Simulation summary

Calculations on AlZnNOF6 (101) (Pnma) with r2SCAN yield a surface energy of 0.46 J/m^2.
With r2SCAN, we obtain for Tl4Te3O9 (20-21) (P3_1) (remark: perhaps lowered by a distortion) a surface energy of 0.27 J/m^2.
Calculations on Re3C (01-12) (R-3c) with r2SCAN yield a surface energy of 2.84 J/m^2.
Calculations on Ca2MgC3O9 (11-20) (P31c) with r2SCAN yield a surface energy of 0.90 J/m^2.
With r2SCAN, we obtain for Al5Zr2Si (113) (P-4m2) a surface energy of 1.67 J/m^2.
With r²SCAN+rVV10, we obtain for BP (10-10) (P6_3mc) a surface energy of 2.26 J/m^2.
Calculations on V2Be3O8 (001) (C2) with r2SCAN yield a surface energy of 0.55 J/m^2.
With r2SCAN, we obtain for Si2Te3 (11-20) (P6_122) a surface energy of 0.04 J/m^2.